Simulation summary

Cd3Be2SSe4 [I-4m2] ((001)-plane biaxial strain: -3%) was studied in OFR2, where its average electron effective mass equals 0.14 m_e.